Calculated properties

AlInGa4P3As3 (P1) by PBEsol -> crystallographic density Dx 4.598 g/cm³, avg. NN distance rNN 2.401 angstrom, unit-cell edge length a 6.882 angstrom, unit-cell parameter b 6.884 angstrom, c-axis length 6.887 angstrom, average distance from In to its 4 nearest neighbors 2.561 angstrom
VNbN2 (Cmc2_1) by LDA -> N(E) within ~0.2 eV of EF 0.159 states/eV per atom